{"formula": "Ti2PtAl3 intermetallic", "sg": "P63/mmc", "xc": "MACE-MPA-0 (machine-learned potential)", "wavenumber of the lowest-lying optical phonon at the Brillouin zone centre (negative if imaginary) [cm⁻¹]": 60.18}
{"formula": "TaRuCoZn intermetallic", "sg": "F-43m", "xc": "SevenNet-0 (machine-learned potential)", "wavenumber of the lowest-lying optical phonon at the Brillouin zone centre (negative if imaginary) [cm⁻¹]": 90.67}
{"formula": "MnPdTe4 (manganese palladium telluride)", "sg": "C2/m", "xc": "DFT (r2SCAN)", "remark": "doubtful", "wavenumber of the lowest-lying optical phonon at the Brillouin zone centre (negative if imaginary) [cm⁻¹]": 51.33}
{"formula": "SrRu2GeAs", "sg": "I4mm", "xc": "DFT-PBEsol", "wavenumber of the lowest-lying optical phonon at the Brillouin zone centre (negative if imaginary) [cm⁻¹]": 121.0}
{"formula": "VMoF6 (vanadium molybdenum fluoride)", "sg": "R-3", "xc": "DFT-PBEsol", "wavenumber of the lowest-lying optical phonon at the Brillouin zone centre (negative if imaginary) [cm⁻¹]": 106.5}
{"formula": "Ti3Rh intermetallic", "sg": "Cmcm", "xc": "PET-OMAD-S (machine-learned potential)", "wavenumber of the lowest-lying optical phonon at the Brillouin zone centre (negative if imaginary) [cm⁻¹]": 105.9}
{"formula": "La4N2O3", "sg": "C2/m", "xc": "SevenNet-0+D3(BJ) (machine-learned potential)", "wavenumber of the lowest-lying optical phonon at the Brillouin zone centre (negative if imaginary) [cm⁻¹]": 65.27}
{"formula": "Y2Rh2Au intermetallic", "sg": "P4/mbm", "xc": "DFT-PBEsol", "wavenumber of the lowest-lying optical phonon at the Brillouin zone centre (negative if imaginary) [cm⁻¹]": 48.15}